Computed values

Calculations on an In atom (bonded to 6 O at 2.12 to 2.24 Å) in amorphous In-Ga oxide (In:Ga = 2:1) (defect-free, quenched sample 2) with HSE06 on r²SCAN geometries (remark: such values missed their lab check, which had only other elements; a learned potential made the glass; the sign means little, as η is near 1) yield a ¹¹⁵In quadrupolar coupling constant C_Q of 142 MHz.

Calculations on an isolated Zn⁰–Pb⁰ atom pair (lowest-energy state found, with respect to the isolated atoms) with scalar-relativistic CCSD(T) (remark: not checked against measurements) yield a V(r = 0.8 Å) of 531.5 eV, a V(r = 0.9 Å) of 331.3 eV and a V(r = 1 Å) of 209.6 eV.

Calculations on F on O's site in amorphous In-Ga oxide (In:Ga = 3:1) (at an O site originally bonded to Ga at 1.84 Å, Ga at 1.98 Å, In at 2.24 Å, In at 2.43 Å) with HSE06 (remark: a learned potential made the glass; not checked against measurements; one site in one model) yield an incorporation energy of ½F₂ into the O vacancy (initial charge 0, final charge +1, Fermi energy at the CBM, negative if exothermic) of -4.76 eV and an incorporation energy of ½F₂ into the O vacancy (initial charge +2, final charge +1, Fermi energy at the CBM, negative if exothermic) of -3.75 eV.

With r²SCAN ΔSCF, we obtain for interstitial N in wurtzite GaN (space group P63mc) (charge -1, atom: N with 1 N at 1.45 Å and 2 Ga at 1.82 Å, bonded to the defect's own N) (remark: such values missed their lab check) a N 1s binding energy shift with respect to the pristine bulk of -1.19 eV, an initial-state N 1s binding-energy shift with respect to the pristine crystal of -1.46 eV and a ΔE_B(N 1s) due to final-state effects (vs. the pristine host) of 0.27 eV.